At the DFT (r2SCAN) level, Ti4MoC5 (R-3m, no. 166) shows a solar absorptance of a flat surface of 48 %, a Q_LSP (−ε′/ε″) at 450 nm of 0.00, a 450 nm reflectivity of 47 % and a polarization contrast in reflectance at 450 nm of 3 points.
At the DFT (r2SCAN) level, LiInSb (F-43m) shows a solar absorptance of a flat surface of 55 %, a Q_LSP (−ε′/ε″) at 300 nm of 0.37, a 300 nm reflectivity of 55 % and a daylight transmittance at a film thickness of 10 nm of 24 %.
At the r2SCAN+rVV10 level, BaZnGe (P63/mmc) shows a solar absorptance of a flat surface of 57 %, a Q_LSP (−ε′/ε″) at 633 nm of 0.00 and a 633 nm reflectivity of 47 %.
At the DFT (r2SCAN) level, W5SiB2 (I4/mcm, no. 140) shows a solar absorptance of a flat surface of 31 %, a Q_LSP (−ε′/ε″) at 633 nm of 0.68, a 633 nm reflectivity of 69 %, a polarization contrast in reflectance at 633 nm of 1 points and a principal plasma energy ratio ħω_p,mid/ħω_p,max of 0.97.
According to DFT (r2SCAN), PtAlSi (Pnma, no. 62) has a solar absorptance of a flat surface of 43 %, a Q_LSP (−ε′/ε″) at 633 nm of 0.00, a 633 nm reflectivity of 45 % and a daylight transmittance at a film thickness of 10 nm of 30 %.
At the DFT (r2SCAN) level, Li19Cu6Cl17 (Cmmm, no. 65) shows a solar absorptance of a flat surface of 70 % and a principal plasma energy ratio ħω_p,mid/ħω_p,max of 0.96.
At the DFT (r2SCAN) level, CoIrP (F-43m, no. 216) shows a solar absorptance of a flat surface of 40 %, a Q_LSP (−ε′/ε″) at 450 nm of 0.00, a 450 nm reflectivity of 42 % and a polarization contrast in reflectance at 450 nm of 0 points.
At the DFT (r2SCAN) level, SrCdC4 (Fmmm, no. 69) shows a solar absorptance of a flat surface of 45 %, a Q_LSP (−ε′/ε″) at 633 nm of 0.70, a 633 nm reflectivity of 56 %, a polarization contrast in reflectance at 633 nm of 47 points, a principal plasma energy ratio ħω_p,mid/ħω_p,max of 0.99 and a daylight transmittance at a film thickness of 10 nm of 54 %.
According to DFT (r2SCAN), Ca3Au4 (R-3, no. 148) has a solar absorptance of a flat surface of 38 %, a Q_LSP (−ε′/ε″) at 633 nm of 0.34, a 633 nm reflectivity of 58 %, a daylight transmittance at a film thickness of 10 nm of 32 %, a polarization contrast in reflectance at 633 nm of 4 points and a principal plasma energy ratio ħω_p,mid/ħω_p,max of 0.93.
At the DFT (r2SCAN) level, ScNbC2 (R-3m, no. 166) shows a solar absorptance of a flat surface of 50 %, a Q_LSP (−ε′/ε″) at 633 nm of 0.00, a 633 nm reflectivity of 48 %, a daylight transmittance at a film thickness of 10 nm of 29 %, a polarization contrast in reflectance at 633 nm of 6 points and a principal plasma energy ratio ħω_p,mid/ħω_p,max of 1.
At the DFT (r2SCAN) level, LuRe2Si2 (I4/mmm) shows a solar absorptance of a flat surface of 45 %, a Q_LSP (−ε′/ε″) at 633 nm of 0.17, a 633 nm reflectivity of 55 %, a daylight transmittance at a film thickness of 10 nm of 32 %, a polarization contrast in reflectance at 633 nm of 14 points and a principal plasma energy ratio ħω_p,mid/ħω_p,max of 1.
According to DFT (r2SCAN), Li2Tl2In (I4/mmm, no. 139) has a solar absorptance of a flat surface of 22 %, a Q_LSP (−ε′/ε″) at 250 nm of 1.62, a 250 nm reflectivity of 64 % and a daylight transmittance at a film thickness of 10 nm of 14 %.
According to DFT (r2SCAN), NbRhB (Pnma) has a solar absorptance of a flat surface of 41 %, a Q_LSP (−ε′/ε″) at 250 nm of 0.17, a 250 nm reflectivity of 48 %, a daylight transmittance at a film thickness of 10 nm of 18 %, a polarization contrast in reflectance at 250 nm of 10 points and a principal plasma energy ratio ħω_p,mid/ħω_p,max of 0.90.
At the DFT (r2SCAN) level, RbPt2B2 (I4/mmm, no. 139) shows a solar absorptance of a flat surface of 50 %, a Q_LSP (−ε′/ε″) at 633 nm of 0.54, a 633 nm reflectivity of 49 %, a daylight transmittance at a film thickness of 10 nm of 66 % and a polarization contrast in reflectance at 633 nm of 45 points.
According to DFT (r2SCAN), CuGaAl (P4/nmm, no. 129) has a solar absorptance of a flat surface of 33 %, a Q_LSP (−ε′/ε″) at 633 nm of 0.00 and a 633 nm reflectivity of 58 %.
At the DFT (r2SCAN) level, RuIrP (F-43m, no. 216) shows a solar absorptance of a flat surface of 28 %, a Q_LSP (−ε′/ε″) at 633 nm of 1.34, a 633 nm reflectivity of 68 %, a daylight transmittance at a film thickness of 10 nm of 47 % and a polarization contrast in reflectance at 633 nm of 0 points.
At the DFT (r2SCAN) level, Heusler ScPd2Ga shows a solar absorptance of a flat surface of 40 %, a Q_LSP (−ε′/ε″) at 633 nm of 0.81, a 633 nm reflectivity of 58 %, a daylight transmittance at a film thickness of 10 nm of 55 %, a polarization contrast in reflectance at 633 nm of 0 points and a principal plasma energy ratio ħω_p,mid/ħω_p,max of 1.
According to DFT (r2SCAN), CaIn2Sn (P4/mmm, no. 123) has a solar absorptance of a flat surface of 19 %, a Q_LSP (−ε′/ε″) at 532 nm of 1.37, a 532 nm reflectivity of 77 %, a daylight transmittance at a film thickness of 10 nm of 22 %, a polarization contrast in reflectance at 532 nm of 5 points and a principal plasma energy ratio ħω_p,mid/ħω_p,max of 0.94.
At the r2SCAN+rVV10 level, HgTaS2 (R-3m, no. 166) shows a solar absorptance of a flat surface of 57 %, a Q_LSP (−ε′/ε″) at 633 nm of 0.09, a 633 nm reflectivity of 49 %, a daylight transmittance at a film thickness of 10 nm of 43 %, a polarization contrast in reflectance at 633 nm of 26 points and a principal plasma energy ratio ħω_p,mid/ħω_p,max of 1.
At the r2SCAN+rVV10 level, PdPtTe4 (P2/m, no. 10) shows a solar absorptance of a flat surface of 31 %, a Q_LSP (−ε′/ε″) at 300 nm of 0.22 and a principal plasma energy ratio ħω_p,mid/ħω_p,max of 0.96.
According to DFT (r2SCAN), CaMgPd (Pnma, no. 62) has a solar absorptance of a flat surface of 30 %, a Q_LSP (−ε′/ε″) at 633 nm of 1.24, a 633 nm reflectivity of 74 %, a daylight transmittance at a film thickness of 10 nm of 40 %, a polarization contrast in reflectance at 633 nm of 3 points and an average interband ε_2 from 800 to 2500 nm of 38.4.
At the DFT (r2SCAN) level, Pd6SiP (Amm2) shows a solar absorptance of a flat surface of 39 %, a Q_LSP (−ε′/ε″) at 532 nm of 0.27, a 532 nm reflectivity of 54 %, a daylight transmittance at a film thickness of 10 nm of 28 % and a polarization contrast in reflectance at 532 nm of 7 points.
At the DFT (r2SCAN) level, Ti2SnC MAX phase (P63/mmc) shows a solar absorptance of a flat surface of 47 %, a Q_LSP (−ε′/ε″) at 532 nm of 0.00, a 532 nm reflectivity of 49 %, a daylight transmittance at a film thickness of 10 nm of 25 % and a polarization contrast in reflectance at 532 nm of 15 points.
According to DFT (r2SCAN), CaNiAs (I41md, no. 109) has a solar absorptance of a flat surface of 50 %, a Q_LSP (−ε′/ε″) at 633 nm of 0.56, a 633 nm reflectivity of 57 %, a daylight transmittance at a film thickness of 10 nm of 45 %, a polarization contrast in reflectance at 633 nm of 30 points and an average interband ε_2 from 800 to 2500 nm of 13.8.
At the DFT (r2SCAN) level, Zn8BN (P3m1, no. 156) shows a solar absorptance of a flat surface of 30 %, a Q_LSP (−ε′/ε″) at 532 nm of 0.17, a 532 nm reflectivity of 62 %, a daylight transmittance at a film thickness of 10 nm of 25 %, a polarization contrast in reflectance at 532 nm of 9 points and a principal plasma energy ratio ħω_p,mid/ħω_p,max of 1.
At the r2SCAN+rVV10 level, monoclinic NbTe2 (C2/m, no. 12) shows a solar absorptance of a flat surface of 55 %, a Q_LSP (−ε′/ε″) at 633 nm of 0.00 and a 633 nm reflectivity of 42 %.
According to DFT (r2SCAN), SrIn2 (P63/mmc) has a solar absorptance of a flat surface of 40 %, a Q_LSP (−ε′/ε″) at 532 nm of 0.53, a 532 nm reflectivity of 68 %, a daylight transmittance at a film thickness of 10 nm of 14 % and a polarization contrast in reflectance at 532 nm of 12 points.
According to DFT (r2SCAN), IrPd6Pt9P2 (Cm, no. 8) has a solar absorptance of a flat surface of 29 %, a Q_LSP (−ε′/ε″) at 633 nm of 0.59, a 633 nm reflectivity of 69 %, a daylight transmittance at a film thickness of 10 nm of 20 %, a polarization contrast in reflectance at 633 nm of 8 points and a principal plasma energy ratio ħω_p,mid/ħω_p,max of 0.92.
At the r2SCAN+rVV10 level, Li3Pt2Bi2 (P-4m2, no. 115) shows a solar absorptance of a flat surface of 36 % and a principal plasma energy ratio ħω_p,mid/ħω_p,max of 1.
At the DFT (r2SCAN) level, YTe2 (P4/nmm, no. 129) shows a solar absorptance of a flat surface of 53 %, a Q_LSP (−ε′/ε″) at 633 nm of 0.00, a 633 nm reflectivity of 28 % and a daylight transmittance at a film thickness of 10 nm of 61 %.
According to DFT (r2SCAN), ScNiGe (Pnma) has a solar absorptance of a flat surface of 50 %, a Q_LSP (−ε′/ε″) at 633 nm of 0.00 and a 633 nm reflectivity of 48 %.
At the DFT (r2SCAN) level, NaPt3B2 (P6/mmm, no. 191) shows a solar absorptance of a flat surface of 41 %, a Q_LSP (−ε′/ε″) at 633 nm of 0.14, a 633 nm reflectivity of 56 % and a daylight transmittance at a film thickness of 10 nm of 28 %.